Calculated properties

Cs dissolved interstitially in amorphous silicon nitride SiN:H with 20% H, charge state +1, averaged over cells by DFT-r2SCAN (remark: the glass is a bond-switching model) => Cs Bader charge, transition-state configuration of migration 0.76 e, N↑ − N↓ at the saddle point of migration 0 μ_B, dNN(Cs) at the migration transition state 2.44 Å, elastic strain energy of the glass network at the migration transition state 2.59 eV
single Cs atom on freestanding pristine monolayer 1T-HfSe2, at the site where it adsorbs by r2SCAN+rVV10 => atoms-in-molecules (AIM) charge on Cs 0.89 e, nearest-neighbour Cs–Se distance 3.47 Å
single Cs atom on freestanding 1T-PtSe2 monolayer with one Se vacancy in the top Se layer, initial adsorption site, atom arriving from below by r2SCAN+rVV10 => atoms-in-molecules (AIM) charge on Cs 0.88 e, Hirshfeld magnetic moment of Cs 0.00 μ_B, total spin moment M_tot 1 μ_B, nearest-neighbour Cs–Se distance 3.44 Å